First-principles data

formula  space group  system  measured  theory  remark  result
Cu5O2(AsO4)2  P-1  -  -  r²SCAN+U+rVV10  -  maximum magnetic moment on an individual atom 0.70 μ_B; magnetisation μ0M 0.00 T; magnetic energy difference ΔE = E_other − EFM (lowest-energy other order) -11.5 meV per magnetic atom
In2O3 (indium oxide)  Pbcn, #60  -  -  r²SCAN+rVV10  -  magnetic moment 0.00 μ_B/atom
SrBiMnFeO6  R3  -  -  r²SCAN  -  noncollinear stabilization energy relative to the most stable collinear configuration 0.8 meV per magnetic atom; energy lowering due to spin noncollinearity with the structure frozen 0.6 meV per magnetic atom; energy lowering from the most stable planar or collinear to a non-coplanar spin structure 0.0 meV per magnetic atom; stabilization energy of the most stable spin configuration found, collinear or not, relative to the trial's own configuration 0.8 meV per magnetic atom; angle between the nearest non-collinear spins 119 degrees; net moment per magnetic atom from an unconstrained noncollinear calculation 0.00 μ_B
Ca2Pt2Ge  Fdd2  -  -  r²SCAN  -  average volume per atom 21.4 Å³ per atom
PbZrO4  I41/a, #88  -  -  the RPA on formation and cohesion (on r²SCAN's orbitals)  -  RPA cohesive energy 5.41 eV atom⁻¹
BaTa2O6 (barium metatantalate)  P-31m, #162  -  BaTa2O6 (hexagonal, P6/mmm): density = 7.65 g/cm³ (experimental density); BaTa2O6 (tetragonal, P4/mbm): band gap = 3.8 eV  HSE06  -  computed Eg^dir 6.12 eV; ρ 7.01 g/cm^3; energy above the convex hull of competing phases -54 meV atom⁻¹
CuMnCl3  C2/c, #15  -  -  derived from the RPA on the spins' coupling (on r²SCAN+U's orbitals)  too small to rank the orders  RPA stabilization energy of the lowest antiferro- or ferrimagnetic order over FM 0.2 meV per magnetic atom
BaAl2As2O7  R32, #155  -  -  diffusion Monte Carlo on cohesion (with LDA's fixed nodes)  -  E_coh (DMC) 5.45 eV atom⁻¹
MnFeCo2(110)  Fm-3m, #225  -  -  r²SCAN  -  electron work function 4.71 eV
ZrMo3B2C2  Amm2  -  -  r²SCAN  -  bulk elastic modulus 290 GPa
Bi2Po3(01-18)  R-3m, #166  -  -  r²SCAN+rVV10  -  γ_surf 0.35 J/m^2
Na2ZrGe2O7  P-1  -  -  the RPA on the volume (on PBEsol's orbitals)  -  V_RPA 13.50 Å³ per atom
NbAuAl2  P4/mmm, #123  -  -  r²SCAN  -  bulk elastic modulus 151 GPa
ilmenite-type magnesium metastannate  R-3, #148  -  -  r²SCAN  -  shear elastic modulus 85 GPa; tensile modulus 216 GPa
Sr2Ca2Sb2O  I4/mmm, #139  -  -  HSE06  -  computed electronic band gap 1.43 eV
FeSbO4 (iron antimonate)  Cmmm, #65  -  -  HSE06  -  computed electronic band gap 3.28 eV
Cu2MgSnTe4  I-4, #82  -  -  r²SCAN+rVV10  with spin-orbit coupling  energy above the convex hull of competing phases 31 meV atom⁻¹
Hf5ZnSb3  P63/mcm, #193  -  -  r²SCAN  -  ρ 12.08 g/cm^3; energy above the convex hull of competing phases -28 meV atom⁻¹; E_coh 5.15 eV atom⁻¹; density of states at the Fermi level 0.41 per eV per atom
NbMnP  Pnma, #62  transition: Néel  -  r²SCAN fit to orders  -  mean-field T_N from exchange constants fitted to magnetic orderings 1003 K; Curie-Weiss temperature from energy mapping 171 K; magnon bandwidth from energy mapping 281 meV; spin-wave velocity vsw from exchange constants fitted to different magnetic orders 54.4 km/s
CrB-type nickel monoboride(111)  -  spin-restricted  -  r²SCAN  -  γ_surf 1.69 J/m^2
Cu4MnSe4  C2/m, #12  -  -  r²SCAN  -  formation enthalpy -0.25 eV atom⁻¹
diamond-cubic germanium  -  -  density = 5.35 g/cm³ (diamond, 293 K), cohesive energy = 372 kJ/mol (diamond structure)  r²SCAN  -  ρ 5.28 g/cm^3; energy above the convex hull of competing phases 1 meV atom⁻¹; E_coh 3.88 eV atom⁻¹
NbVCo  Amm2, #38  -  -  r²SCAN  -  computed electronic band gap 0.00 eV
ErCo3Ga2  P6/mmm  -  -  r²SCAN  -  ρ 9.20 g/cm^3; energy above the convex hull of competing phases 34 meV atom⁻¹; density of states at the Fermi level 0.54 per eV per atom